Simulation summary

At the r²SCAN on r²SCAN+rVV10 geometries level, an N atom (bonded to H and 2 C) of intact adsorbed imidazole on 2×1-reconstructed Si(100) slab with both atoms of every dimer singly Cl-terminated (adsorbate coverage of 0.85 per nm²) (remark: a bond of the surface opens) shows a Bader charge of N (ground state) of -1.37 e.

According to r²SCAN + one-dimensional multiphonon theory with HSE06 coupling, substitutional Os on the Hf site in m-hafnia (overall spin moment 2 μB when the defect charge is 0, 1 μB when it is -1) (remark: such values missed their lab check badly, and real capture can be far faster) has a direct multiphonon capture cross-section at 300 K (electron capture at charge 0) of 4.5e-18 cm².

According to r2SCAN, an O atom (bonded to 2 In and 1 Zn; 2.62 Å from the defect) at interstitial H (charge -1; as a hydroxyl; nearest metals Zn at 2.5 Å, In at 2.6 Å, In at 2.8 Å, In at 2.9 Å and In at 2.9 Å) in amorphous indium zinc oxide with an atomic In:Zn ratio of 5:1 (remark: not checked against measurements; a learned potential made the glass; it may ionize in a larger cell; metals trap two of the electrons, and in HSE06 such forms are almost never as stable as charge +1; includes a lasting rearrangement of the glass; without the cell's charged background, about 0.2 eV higher per unit of positive charge; with the core hole its sign may differ) has an initial-state O 1s binding-energy shift (relative to its element's mean in the defect-free film) of -0.15 eV and an initial-state O 1s binding-energy shift (relative to the same atom without the defect) of 0.05 eV.

According to r²SCAN+rVV10, a wurtzite Al0.67Sc0.33N(0001) thin-film capacitor with its top and bottom Al(111) electrodes shorted together (8 cation planes thick, ordered alloy with zigzag chains of the rarer cation, fcc Al strained to fit the film, abrupt single-domain model, with 1/3 O added for each outermost cation at its top interface, polarized toward the top interface, planes counted from the interface that the polarization points away from) (remark: not checked against measurements; an electrode reconstructed) has an out-of-plane polar cation-anion offset in cation plane 1 of 0.48 Å, an out-of-plane polar cation-anion offset in cation plane 2 of 0.50 Å, an out-of-plane polar cation-anion offset in cation plane 3 of 0.51 Å, an out-of-plane polar cation-anion offset in cation plane 4 of 0.50 Å, an out-of-plane polar cation-anion offset in cation plane 5 of 0.50 Å and an out-of-plane polar cation-anion offset in cation plane 6 of 0.50 Å.